Calculated properties

formula	space group	case	method	remark	result
NpCuLi2Se4	P2/m, No. 10	-	DFT-r2SCAN	-	magnetic moment 0.3 μ_B/atom
Co3Sr5F19	Cc, No. 9	-	r2SCAN+U	-	enthalpy of formation -3.3 eV atom⁻¹
stannite copper magnesium tin selenide	-	hole carriers	HSE06 + spin-orbit coupling	-	Seebeck coefficient at 900 K and a carrier concentration of 1e+18 cm⁻³ 615 μV K⁻¹; Seebeck coefficient at 900 K and a carrier concentration of 1e+19 cm⁻³ 504 μV K⁻¹; Seebeck coefficient at 900 K and a carrier concentration of 1e+20 cm⁻³ 313 μV K⁻¹; Seebeck coefficient at 900 K and a carrier concentration of 1e+21 cm⁻³ 151 μV K⁻¹
Rb4UPu3S8	R-3m	-	r2SCAN+rVV10	-	cohesive energy 4.73 eV atom⁻¹; crystallographic density Dx 5.73 g/cc
CaZrIrO6	P-31c	-	DFT-r2SCAN	-	magnetic moment 0.0 μ_B/atom
GaPt2MgCa	I-4m2, No. 119	-	DFT-r2SCAN	-	EFG Vzz (Pt) -24.5 ×10²¹ V/m²; η of the EFG at Pt 0.47
CdTe(110)/Bi2In4S9(001) interface	-	-	r2SCAN+rVV10 with HSE06 band edges	this method missed its lab check	conduction band lineup (film measured from the substrate) 0.16 eV
GaLa4N2	Cmcm, No. 63	-	DFT-r2SCAN	-	enthalpy of formation -1.0 eV atom⁻¹
ZnPtPd6	Fm-3m, No. 225	-	DFT-r2SCAN	-	energy of the lowest plasmon mode 23.08 eV
AuPdCa2N	P4/mmm, No. 123	-	DFT-r2SCAN	-	EFG Vzz (Au) -5.74 ×10²¹ V/m²; η of the EFG at Au 0.00
Ni6CrMg	P4/mmm, No. 123	-	DFT-r2SCAN	-	mean spins by Hirshfeld partitioning (Cr) 2.34 μB
Rh2RuFe	P4/mmm, No. 123	-	r2SCAN + spin-orbit coupling	-	MCA constant -2.13 MJ/m³; magneto-crystalline anisotropy energy E_MCA -0.71 meV per magnetic atom
CoPd	P4/mmm	-	r2SCAN + spin-orbit coupling	-	MCA constant 1.18 MJ/m³; magneto-crystalline anisotropy energy E_MCA 0.19 meV per magnetic atom; magnetic anisotropy field HK 2.8 T; magnetic hardness parameter √(K/(μ₀M_s²)) 1.14; theoretical maximum energy product 228 kJ/m³
BaInCr2O8	P-3	-	DFT-r2SCAN	-	quadratic spin-wave dispersion coefficient 335 meV Å²; exchange stiffness parameter 0.73 pJ/m
Cs2AuHgCl	P4/nmm	-	r2SCAN+rVV10	-	EFG Vzz (Au) -4.15 ×10²¹ V/m²; η of the EFG at Au 0.00; size of the Au NMR quadrupolar coupling CQ 54.9 MHz; highest zero-field quadrupole resonance frequency of the Au nuclei 27.4 MHz; EFG Vzz (Hg) 0.89 ×10²¹ V/m²; η of the EFG at Hg 0.00
AuYCaSi3	Fmmm, No. 69	Au-197 Mossbauer data	DFT-r2SCAN	-	QS(Au) 2.73 mm/s; EFG Vzz (Au) 25.8 ×10²¹ V/m²; η of the EFG at Au 0.02
AlMnSc	Amm2, No. 38	-	r2SCAN + spin-orbit coupling	-	MCA constant 0.13 MJ/m³; magneto-crystalline anisotropy energy E_MCA 0.043 meV per magnetic atom; magnetic anisotropy field HK 1.0 T; magnetic hardness parameter √(K/(μ₀M_s²)) 1.28
Sn2CuAgSe4	Fmm2, No. 42	-	r2SCAN+rVV10	-	visible light transmission (VLT) through a 10 nm film 52 %
Al2Ca5Sb	I4/mcm, No. 140	-	DFT-r2SCAN	-	EFG Vzz (Al) 1.80 ×10²¹ V/m²; η of the EFG at Al 0.66; size of the Al NMR quadrupolar coupling CQ 6.39 MHz; highest zero-field quadrupole resonance frequency of the Al nuclei 1.79 MHz; EFG Vzz (Sb) -0.11 ×10²¹ V/m²; η of the EFG at Sb 0.00
WY3B7	Cmcm, No. 63	hole carriers	HSE06 + spin-orbit coupling	-	Seebeck coefficient at 600 K and a carrier concentration of 1e+20 cm⁻³ -7 μV K⁻¹
AlTlGeS3	P21/m, No. 11	vacant sulfur site, at (0.64, 0.25, 0.4) on a 2e lattice site	DFT-HSE06	further charges may be stable	(+2/+1) double donor level above the valence band 0.30 eV; (+2/+1) double donor level below the conduction band 0.81 eV; (+1/0) donor level above the valence band 0.44 eV; (+1/0) donor level below the conduction band 0.67 eV
TiTaP3O12	R3c, No. 161	at a temperature of 300 K	DFT-r2SCAN	-	frequency at 50% cumulative lattice thermal conductivity for 100 nm grains 88 1/cm; frequency at 90% cumulative lattice thermal conductivity for 100 nm grains 316 1/cm
rhombohedral germanium telluride	-	germanium-site aluminum	DFT-HSE06	-	(+1/0) donor level above the valence band 0.26 eV; (+1/0) donor level below the conduction band 0.47 eV; (0/-1) acceptor level above the valence band 0.37 eV; (0/-1) acceptor level below the conduction band 0.35 eV
PtMo	Pmma, No. 51	neutral vacant platinum site, platinum chemical potential at its upper limit	DFT-r2SCAN	ends as Mo on Pt's site, 4.8 Å from a vacancy of Mo	ΔM_tot 0.0 μB
PtHf6Sb2	P-62m, No. 189	-	DFT-r2SCAN	-	EFG Vzz (Pt) 29.9 ×10²¹ V/m²; η of the EFG at Pt 0.00; EFG Vzz (Sb) -0.53 ×10²¹ V/m²; size of the Sb NMR quadrupolar coupling CQ 6.90 MHz; highest zero-field quadrupole resonance frequency of the Sb nuclei 2.07 MHz
Ca3Ge2	P4/mbm, No. 127	-	DFT-r2SCAN	-	enthalpy of formation -0.7 eV atom⁻¹
GaAu6Sr2	Fm-3m, No. 225	Au-197 Mossbauer data	DFT-r2SCAN	-	QS(Au) -1.76 mm/s; EFG Vzz (Au) -16.6 ×10²¹ V/m²; η of the EFG at Au 0.00
PdP2 (palladium diphosphide)	C2/c, No. 15	hole carriers	HSE06 + spin-orbit coupling	-	Seebeck coefficient at 600 K and a carrier concentration of 1e+18 cm⁻³ 692 μV K⁻¹; Seebeck coefficient at 600 K and a carrier concentration of 1e+19 cm⁻³ 494 μV K⁻¹; Seebeck coefficient at 600 K and a carrier concentration of 1e+20 cm⁻³ 296 μV K⁻¹; Seebeck coefficient at 600 K and a carrier concentration of 1e+21 cm⁻³ 114 μV K⁻¹
OsCaRaO6	P312, No. 149	-	DFT-r2SCAN	-	EFG Vzz (Os) -2.50 ×10²¹ V/m²; η of the EFG at Os 0.00; size of the Os NMR quadrupolar coupling CQ 51.9 MHz; highest zero-field quadrupole resonance frequency of the Os nuclei 26.0 MHz
MnNiSb4	P2/m	-	DFT-r2SCAN	-	Curie–Weiss θ -18 K
IrCs4H6	R-3c, No. 167	-	r2SCAN+rVV10	-	EFG Vzz (Ir) -0.10 ×10²¹ V/m²; η of the EFG at Ir 0.00; size of the Ir NMR quadrupolar coupling CQ 1.94 MHz; highest zero-field quadrupole resonance frequency of the Ir nuclei 0.972 MHz
Lu3IrO7	P21/m	-	DFT-r2SCAN	-	EFG Vzz (Ir) 18.5 ×10²¹ V/m²; η of the EFG at Ir 0.61; size of the Ir NMR quadrupolar coupling CQ 366 MHz; highest zero-field quadrupole resonance frequency of the Ir nuclei 194 MHz